DFT results

HSE06 hybrid DFT predicts that interstitial Fe in diamond cubic Si in Fd-3m (net spin 3 μB at charge +1 and 2 μB at charge 0) (remark: this level is far from its measurements; such barriers missed their lab check, and real ones can be far lower) has an electron capture barrier Eb (classical, CCD, initial charge state q = +1) of 0.25 eV, an activation barrier for capture of an electron at charge +1, Marcus model of 0.21 eV and a Marcus barrier for hole capture in charge state 0 of 1.02 eV. HISS predicts that a V(In) center in cubic indium oxide (on the In site with 6 O neighbours at a mean 2.19 Å, net spin 0 μB at charge -1 and 1 μB at charge -2, in a metastable form at charge -1) (remark: one charge is never the lowest (negative U); a lower electronic state was found; one vibration describes it poorly; such barriers missed their lab check, and real ones can be far lower) has an electron capture barrier Eb (classical, CCD, initial charge state q = -1) of 1.12 eV. DD-r2SCAN predicts that Te on O's site in β-Ga2O3 in C2/m (on the O site with 3 Ga neighbours at a mean 1.91 Å, net spin 0 μB at charge +6 and 1 μB at charge +5, in a metastable form at charge +6) (remark: it has rearranged away from the named sites; the same atoms are lower as another defect; one charge is never the lowest (negative U); an unsure charge correction; the host also self-traps holes; such barriers missed their lab check, and real ones can be far lower) has a height of the crossing point above the initial-state minimum in the configuration coordinate diagram, hole capture at q = +5 of 0.00 eV and a Marcus barrier for hole capture in charge state +5 of 0.01 eV. r2SCAN meta-GGA gives an Au(i) center in 4H-silicon carbide (net spin 1 μB at charge 0 and 0 μB at charge -1, in a metastable form at charge 0) (remark: one charge is never the lowest (negative U); such barriers missed their lab check, and real ones can be far lower) an electron capture barrier Eb (classical, CCD, initial charge state q = 0) of 0.10 eV, an activation barrier for capture of an electron at charge 0, Marcus model of 0.07 eV and a Marcus barrier for hole capture in charge state -1 of 1.09 eV. DD-r2SCAN predicts that Ir on Al's site in α-Al2O3 in R-3c (net spin 2 μB at charge -2 and 1 μB at charge -3) (remark: one charge is never the lowest (negative U); the spin is unsure; one vibration describes it poorly; such barriers missed their lab check, and real ones can be far lower) has an electron capture barrier Eb (classical, CCD, initial charge state q = -2) of 0.44 eV. r2SCAN meta-GGA predicts that interstitial Pt in beta-Si3N4 in P63/m (net spin 0 μB at charge +2 and 1 μB at charge +1) (remark: the spin is unsure; a lower electronic state was found; such barriers missed their lab check, and real ones can be far lower) has a height of the crossing point above the initial-state minimum in the configuration coordinate diagram, hole capture at q = +1 of 0.09 eV and a Marcus barrier for hole capture in charge state +1 of 0.09 eV. r2SCAN meta-GGA gives a H(i) center in zircon-type hafnium silicate (net spin 0 μB at charge +1 and 1 μB at charge 0) (remark: one charge is never the lowest (negative U); the carrier changes its orbital on the way; one vibration describes it poorly; from an extrapolated curve; such barriers missed their lab check, and real ones can be far lower) an electron capture barrier Eb (classical, CCD, initial charge state q = +1) of 0.72 eV, an activation barrier for capture of an electron at charge +1, Marcus model of 0.54 eV and a Marcus barrier for hole capture in charge state 0 of 0.12 eV. HSE06 hybrid DFT gives the (Be(Al)–V(Al)) defect complex in AlN (aluminum nitride) (net spin 0 μB at charge -2 and 1 μB at charge -3) (remark: the spin is unsure; may be a broken-symmetry spin state; the pair isn't bound at some charges; from an extrapolated curve; such barriers missed their lab check, and real ones can be far lower) a height of the crossing point above the initial-state minimum in the configuration coordinate diagram, hole capture at q = -3 of 2.41 eV. HISS predicts that a V(Hf) center in polar orthorhombic hafnium oxide in Pca21 (net spin 0 μB at charge -2 and 1 μB at charge -3, in a metastable form at charge -2) (remark: a lower electronic state was found; one charge is never the lowest (negative U); the carrier changes its orbital on the way; one vibration describes it poorly; from an extrapolated curve; such barriers missed their lab check, and real ones can be far lower) has an electron capture barrier Eb (classical, CCD, initial charge state q = -2) of 0.02 eV. DD-r2SCAN predicts that Te on O's site in α-quartz SiO2 in P3221 (net spin 1 μB at charge +3 and 2 μB at charge +2) (remark: it has rearranged away from the named sites; an unsure charge correction; the carrier changes its orbital on the way; one vibration describes it poorly; from an extrapolated curve; such barriers missed their lab check, and real ones can be far lower) has a height of the crossing point above the initial-state minimum in the configuration coordinate diagram, hole capture at q = +2 of 0.01 eV. r2SCAN meta-GGA predicts that an Au(Ga) center in GaN (gallium nitride) (net spin 1 μB at charge -1 and 0 μB at charge -2) (remark: from an extrapolated curve; such barriers missed their lab check, and real ones can be far lower) has a height of the crossing point above the initial-state minimum in the configuration coordinate diagram, hole capture at q = -2 of 1.54 eV. DD-r2SCAN predicts that a Li(Zr) center in baddeleyite (zirconia) (net spin 0 μB at charge -1 and 1 μB at charge -2) (remark: one charge is never the lowest (negative U); one vibration describes it poorly; the host also self-traps holes; such barriers missed their lab check, and real ones can be far lower) has a height of the crossing point above the initial-state minimum in the configuration coordinate diagram, hole capture at q = -2 of 0.48 eV. r2SCAN meta-GGA gives Al on C's site in C in Fd-3m (net spin 2 μB at charge +1 and 1 μB at charge 0) (remark: the carrier changes its orbital on the way; less sure for a partly filled level; one charge would lose its carrier to a band; from an extrapolated curve; such barriers missed their lab check, and real ones can be far lower) a height of the crossing point above the initial-state minimum in the configuration coordinate diagram, hole capture at q = 0 of 0.08 eV. HSE06 hybrid DFT gives a vacancy of Zn next to interstitial H in InGaZnO4 in P2/m (with its cations ordered, net spin 1 μB at charge +2 and 0 μB at charge +1) (remark: such barriers missed their lab check, and real ones can be far lower) an electron capture barrier Eb (classical, CCD, initial charge state q = +2) of 0.47 eV, an activation barrier for capture of an electron at charge +2, Marcus model of 0.84 eV, a height of the crossing point above the initial-state minimum in the configuration coordinate diagram, hole capture at q = +1 of 0.10 eV and a Marcus barrier for hole capture in charge state +1 of 0.11 eV. r2SCAN meta-GGA predicts that Sn on Si's site in Si2N2O in Cmc21 (net spin 0 μB at charge 0 and 1 μB at charge -1) (remark: one charge is never the lowest (negative U); such barriers missed their lab check, and real ones can be far lower) has an electron capture barrier Eb (classical, CCD, initial charge state q = 0) of 0.01 eV, an activation barrier for capture of an electron at charge 0, Marcus model of 0.01 eV, a height of the crossing point above the initial-state minimum in the configuration coordinate diagram, hole capture at q = -1 of 1.99 eV and a Marcus barrier for hole capture in charge state -1 of 1.16 eV. HISS predicts that Y on Si's site in zinc-blende SiGe in F-43m (an ordered alloy, net spin 0 μB at charge +1 and 1 μB at charge 0) (remark: one vibration describes it poorly; such barriers missed their lab check, and real ones can be far lower) has a height of the crossing point above the initial-state minimum in the configuration coordinate diagram, hole capture at q = 0 of 0.05 eV.